Simulation summary

Compound & Case & Method & Result \\
\hline
GaS & nanosheet & optB88-vdW & ionization potential 6.6 eV \\
hexagonal close-packed Os & - & DFT-PBEsol & density of states within about 0.4 eV of the Fermi level 0.597 states/eV per atom; Drude plasma energy (mean over directions) 8.559 eV; Drude plasma energy (in the basal plane) 8.060 eV; Drude plasma energy (along c) 9.480 eV; resistivity times mean free path, ρλ (mean over directions) 5.509 10⁻¹⁶ Ω m²; resistivity times mean free path, ρλ (in the basal plane) 6.396 10⁻¹⁶ Ω m² \\